DFT-LDA gives HfSi (hafnium monosilicide) (space group #65) a density of states N(E) averaged over approximately EF ± 0.2 eV of 0.398 states/eV per atom.

GGA-PBEsol gives ordered PdGe0.5Si0.5 (space group #4) a density of states N(E) averaged over approximately EF ± 0.2 eV of 0.295 states/eV per atom.

r2SCAN meta-GGA predicts that Sr2TiNbSe6 (space group P4/mmm) (remark: doubtful) has a density of states N(E) averaged over approximately EF ± 0.2 eV of 0.278 states/eV per atom.

GGA-PBE gives Fe7Pd (space group Cmmm) (-1% uniaxial strain along [100]) a density of states N(E) averaged over approximately EF ± 0.2 eV of 0.915 states/eV per atom, a spin polarization near EF of 7.52 %, a maximum site-projected spin moment of 2.678 μ_B, an energy relative to the unstrained structure of 0.396 meV per atom and a uniaxial normal stress (compression negative) of -1.149 GPa.